r²SCAN run on SiO2 (Ibam), Ga substituting for Si (site 1 of 2), 1 in 18 finished: lattice constant a = 4.863 Å, b = 10.85 Å, lattice constant c = 8.942 Å, ⟨dNN⟩ (dopant site, 4-fold coordination) = 1.800 Å, per-atom volume change ΔV/V0 = 1.224 %
PBEsol run on Sr₂HfTe₄ (No. 55) finished: computed min. direct gap = 0.215 eV